Computed values

formula	symmetry	functional	volume [Å³ per atom]
Na2TiO3	C2/c	DFT-HSE06	13.4
hexagonal Sr3NiC6	P6_3/m	DFT-r2SCAN	19.7